Compound	Symmetry	Case	Functional	Remark	Result
atomic F adsorbed on bare amorphous HfO2	-	coverage 0.84 per nm²	r2SCAN+rVV10	not checked against measurements; one small patch, and a learned potential made the glass	adsorption energy (negative if bound) -3.41 eV; adsorption energy (against half a free F2 molecule) -2.55 eV
amorphous Si₃N₄ surface with 4.3 NH₂ nm⁻² and 4.3 NH nm⁻²	-	reaction [C5H9O2]* + Hf(NMe2)4 → NMe2* + [C5H9O2]Hf(NMe2)3 (Hf(NMe2)4 = tetrakis(dimethylamido)hafnium) at a full inhibitor layer of pivalic acid (bound by tBuCOOH + NH2* → C5H9O2* + NH3; 3.4 per nm²), less one molecule per cell,, cell footprint 1.16 nm²	optB88-vdW//r2SCAN+rVV10	not checked against measurements; from a constrained structure, not a true saddle; its edge-sharing tetrahedra may be unusually reactive; one patch of a glass that a learned potential made; the slab has a lower form	transition-state energy (relative to the separated reactants) 2.70 eV; activation barrier (from the adsorbed state) 3.77 eV
the reaction SiH3I* → SiH3* + I* on Si-terminated MnP-type RhSi(011) (axes b < a < c)	-	-	optB88-vdW//rev-vdW-DF2	not checked against measurements; a pose with a barely broken bond is lower	reaction energy (each species adsorbed separately) -1.11 eV
hydrogen segregated at the Rh(111)∥TiN(001) coincidence interface	-	1.00 nm² of interface per solute atom, surface cell ratio 16:11, relative rotation 4.3°, residual TiN strain 2.4% / -0.8%	DFT (r2SCAN)	not checked against measurements; an idealized interface, with no sites tried inside the TiN; the host has moments that may be an artifact	free-surface segregation energy from an interstitial site in bulk Rh (negative if bound) (solute on the TiN fracture surface) -0.05 eV
alpha-quartz GeO2	P3121	F on O's site, charge 0, spin 1/2, about C1 symmetry, nucleus: O with 2 Ge at 1.74 to 1.77 Å, 1.77 Å from the atom with the most spin	hybrid DFT (HSE06)	this charge is never the stable one	principal ¹⁷O hyperfine value (smallest in size) -63.2 MHz; principal ¹⁷O hyperfine value (middle in size) -64.0 MHz; principal ¹⁷O hyperfine value (largest in size) -125 MHz; core-polarization part of the isotropic ¹⁷O hyperfine coupling 15.8 MHz
single Si vacancy at the Si-terminated (101̄2) surface of C40 VSi₂	-	ideal surface with the energetically preferred termination	DFT (PBEsol)	the same calculation in r2SCAN missed its lab check on pure metals' adatoms; uses lower magnetic states in which it wasn't relaxed; this ideal face wouldn't be stable in equilibrium	migration barrier (along [010]) 0.63 eV; activation energy of diffusion, formation plus migration (along [010], stoichiometric crystal at 300 °C) 1.45 eV; migration barrier (across [010]) 1.49 eV; activation energy of diffusion, formation plus migration (across [010], stoichiometric crystal at 300 °C) 2.30 eV
gaseous La(iPrCp)2⁻	-	singlet, anion of: bis(isopropylcyclopentadienyl)lanthanum	ωB97M-V//ωB97X-D3(BJ)	a ground state's spin is unsure; spin-contaminated	electronic energy of the triplet relative to the singlet 0.11 eV
gas-phase dissociation SnMe3(tBu) → SnMe3 + tBu	-	-	r2SCAN-D4//ωB97X-D3(BJ)	not checked against measurements	bond dissociation energy at 0 K 2.22 eV
substrate-free Hf₀.₅Zr₀.₅O₂ film with a thickness of 6 cation layers, cut parallel to the (110) plane of the polar Pca21 crystal	-	polar axis: c, ordering: alternate Hf and Zr planes, adsorbates: none	LDA on r2SCAN+rVV10 geometries	not checked against measurements	surface energy (mean of both faces) 1.8 J/m²; energy relative to the bulk monoclinic (P21/c) phase 720.6 meV per cation; energy of the crystal that it was cut from relative to the bulk monoclinic (P21/c) phase 43.9 meV per cation; magnitude of the difference between its faces' vacuum levels 0.00 eV
cleavage of the CHF₂–CH₂ bond in gas-phase CHF₂CH₂	-	parent molecule: 2,2-difluoroethyl radical	PBE0-D3(BJ)//ωB97X-D3(BJ)	not checked against measurements	bond dissociation energy at 0 K 4.31 eV
the gas-phase dissociative ionization e⁻ + BBr3(thf) → BBr3⁺ + THF + 2 e⁻	-	thf: tetrahydrofuran	PBE0-D3(BJ)//ωB97X-D3(BJ)	not checked against measurements	thermochemical threshold energy at 0 K 10.99 eV
bare WC(0001), ending in W	-	reaction Ru(EtCp)2 → C14H17Ru* + H* (by C-H scission; Ru(EtCp)2 = bis(ethylcyclopentadienyl)ruthenium) at a full inhibitor layer of aniline (bound by aniline → C6H6N* + ½ H2; 3.4 per nm²), surface cell area 0.88 nm², p = 10 Pa	transition-state theory on r2SCAN+rVV10	not checked against measurements; an unconfirmed saddle; other bonds change too; with estimated vibrations	log10 of the reverse rate constant in s⁻¹ (250 °C) 7.3; log10 of the reaction probability per collision (250 °C) -7.5
La replacing Al in amorphous Al₂O₃ between molybdenum (110) electrodes	-	distance 2.7 Å to the electrode's outermost atomic plane, interface 1, bonds to 4 O, 8.9×10¹³ cm⁻²	DFT (r2SCAN)	one site in one model	number of Bader electrons that the electrode gains from the defect -0.10; length of the La atom's shortest bond, to O 2.28 Å; Bader charge of the La atom 2.01 e
WF₆ on the unpassivated (111) face of bixbyite-phase Y₂O₃	-	molecular adsorption, coverage 0.52 nm⁻²	HSE06-D3//r2SCAN+rVV10	not checked against measurements	adsorption energy (negative if bound) -3.25 eV
single H substituting for one O in amorphous In–Zn oxide of composition In:Zn = 1:5	-	site-averaged value	DFT (r2SCAN)	a learned potential made the glass; not checked against measurements	lowest single-hop barrier (charge +1, H moves among the metals) 1.22 eV
amorphous 5:1:6 indium-gallium-zinc oxide	-	In atom (bonded to 5 O; 3.54 Å from the defect) at an O vacancy (charge 0; the missing O was bonded to 2 In, 1 Ga and 1 Zn; nearest metals Ga at 1.6 Å, In at 1.8 Å, Zn at 2.3 Å, In at 2.7 Å and In at 3.5 Å)	LAK on r2SCAN geometries	such values missed their lab check, which had only other elements; a learned potential made the glass; the sign means little, as η is near 1	quadrupole coupling C_Q of ¹¹⁵In -132 MHz
amorphous 1:3:2 indium-gallium-zinc oxide	-	Zn atom (bonded to 6 O; 2.73 Å from the defect) at interstitial H (charge +1; as a hydroxyl; nearest metals Zn at 2.4 Å, In at 2.4 Å, Zn at 2.5 Å, Zn at 2.7 Å and Zn at 2.7 Å)	HSE06 on r2SCAN geometries	such values missed their lab check; a learned potential made the glass	quadrupole coupling C_Q of ⁶⁷Zn 12.3 MHz
Gd/Nb co-substituted Pca2₁ Hf₀.₅Zr₀.₅O₂ (Gd on 12.5% of cation sites, Nb on 12.5% of cation sites)	-	fully relaxed, one Hf₁₂Zr₁₂Gd₄Nb₄O₆₄ special quasirandom structure (SQS), single-domain, x_1 along the long axis and x_3 along P, with P referenced to fluorite	DFT (PBEsol)	not checked against measurements	elastic constant C11 321 GPa; elastic constant C22 357 GPa; elastic constant C33 339 GPa; elastic constant C23 119 GPa; elastic constant C13 98 GPa; elastic constant C12 128 GPa
zinc-blende Si₀.₅Ge₀.₅	-	interstitial B diffusion, an ordered alloy, path: the lowest for long-range travel, charge +1	hybrid DFT (HSE06)	a rival form or path lies close; not checked against measurements	migration volume (positive if pressure raises the barrier) -5.0 Å³; slope of the migration barrier with tensile biaxial strain in the (001) plane (minimum over orientations) -4 meV/%; slope of the migration barrier with tensile biaxial strain in the (001) plane (maximum over orientations) 110 meV/%; slope of the migration barrier with tensile strain under uniaxial stress along [110] (minimum over orientations) -72 meV/%; slope of the migration barrier with tensile strain under uniaxial stress along [110] (maximum over orientations) 83 meV/%
an antiparallel bilayer of SnS2 in AbC CbA stacking	-	under a vertical pressure of 2 GPa, sites lettered from the bottom, anions in capitals	DFT (LDA)	not checked against measurements	energy (enthalpy) relative to AbC AcB stacking 195.59 meV per unit cell; interlayer spacing between the facing atomic planes 3.346 Å
gaseous P(iPr)Cl2	-	name: dichloro(isopropyl)phosphine	ωB97X-D3(BJ)	-	Hirshfeld charge on the P atom 0.19 e; Hirshfeld charge on the isopropyl ligand 0.00 e; Hirshfeld charge on each Cl atom -0.10 e
the gas-phase dissociation HfF3(NH3) → HfF2(NH3) + F	-	-	B2GP-PLYP-D3(BJ)//ωB97X-D3(BJ)	not checked against measurements; the spin-orbit correction may lower a closed shell slightly too much	bond dissociation energy at 0 K 6.69 eV
amorphous form of InGaZnO₄	-	In atom (bonded to 5 O; to 6 O without the defect; 2.40 Å from the defect) at an O vacancy (charge 0; the missing O was bonded to 2 In and 2 Zn; nearest metals In at 1.7 Å, Zn at 1.8 Å, In at 2.4 Å, Ga at 3.0 Å and Zn at 3.5 Å)	DFT (r2SCAN)	such values missed their lab check, which had only other elements; a learned potential made the glass; includes a lasting rearrangement of the glass	quadrupole coupling C_Q of ¹¹⁵In 191 MHz; field-gradient asymmetry η 0.55
gaseous AsH(OMe)	-	name: hydrido(methoxo)arsenic	ωB97X-D3(BJ)	-	Hirshfeld charge on the As atom 0.17 e; Hirshfeld charge on the lone H on the central As -0.03 e; Hirshfeld charge on the methoxo ligand -0.14 e; Hirshfeld spin population on the As atom 0.83; Hirshfeld spin population on the lone H on the central As 0.03; Hirshfeld spin population on the methoxo ligand 0.14
gaseous AlH(PH3)	-	name: hydrido(phosphine)aluminium	ωB97M-V//ωB97X-D3(BJ)	-	Al 3p share of the extra electron's orbital in the relaxed anion 75 %; H 1s share of the extra electron's orbital in the relaxed anion 12 %; P 3p share of the extra electron's orbital in the relaxed anion 9 %; share of the extra electron's orbital in the relaxed anion that lies outside the free atoms' occupied shells 5 %; root-mean-square radius of the extra electron's orbital in the relaxed anion 2.6 Å
gas-phase dissociative attachment (e + TaF(NH₂) → NH₂⁻ + TaF)	-	-	ωB97M-V//ωB97X-D3(BJ)	not checked against measurements; a ground state's spin is unsure	thermochemical threshold energy at 0 K 3.82 eV
H at an interstitial site in amorphous In-Ga-Zn oxide (In:Ga:Zn = 1:3:6 at. ratio)	-	average of all samples	hybrid DFT (HSE06)	a learned potential made the glass; not checked against measurements; the RPA puts such levels lower in energy	transition level below conduction band (+1/-1, between each charge's most stable site, counting only the hydride at -1) -0.51 eV
an O vacancy near the interface of SiO2 on the polar faces of GaN	-	5.8 Å into the amorphous SiO2 from interface 1, the Ga face, (0001), of GaN against SiO2, at a site bonded to 2 Si	hybrid DFT (HSE06)	one site in one model; shallow levels aren't counted	stable charge with the Fermi level at the VBM of GaN 2 e; stable charge with the Fermi level at the CBM of GaN 0.00 e
SiH₂Cl₂* → SiHCl₂* + H* on Si-terminated C54-TiSi₂(111) with 10.3 Cl/nm² preadsorbed	-	1.36 nm² of surface per periodic cell	harmonic transition-state theory on r2SCAN+rVV10//rev-vdW-DF2	the same calculation in rev-vdW-DF2 missed its lab check on clean surfaces' barriers; the surface itself rearranges; the layer rearranges into a higher form than its reference, and a lower one may exist; an adsorbed state may be short-lived; the layer rearranges into a lower form than its reference; the layer has a lower arrangement that the search missed; counts from the reactant's rearranged layer; the top may be too high, as its layer is in a higher form than the reactant's; may include a further rebuilding of the surface	log10 of the backward rate constant in s⁻¹ (300 °C, per site at unit coverages) -2.5
interstitial H in amorphous In2O3	-	180-atom sample no. 1, Fermi level at the conduction band minimum, against ½H2	HSE06 (relaxed in HSE06)	a learned potential made the glass; not checked against measurements; includes a lasting rearrangement of the glass	formation energy at the most stable site (charge -1, as a hydroxyl beside two trapped electrons) 0.44 eV
fluorinated silicate glass (SiOF) containing 7 at.% F (Si₃₆F₈O₆₈ cell)	-	reaction Si-F + H2O → Si-OH + HF of one molecule with one Si-F bond, at one 1.58 Å bond picked as typical, with the attacked Si bonded to F at 1.58, O at 1.60, O at 1.60 and O at 1.63 Å, and the leaving F to 1 Si, in the product	r2SCAN+rVV10	the glass is a bond-switching model	Bader charge of the attacked Si 3.26 e; Bader charge of the molecule's O -1.45 e
AlN	#186	ordered alloy with Sc on 1 of 4 Al sites, WZ, Al₃ScN₄ cell, P3m1, net charge 0, full Sc (0001) planes, pure shear on the (101̄0)[1̄21̄0] slip system, other σ_ij relaxed	HSE06 on r2SCAN geometries	not checked against measurements; earlier instabilities weren't tested	ideal shear strength (estimated at r2SCAN's peak strain) 13.6 GPa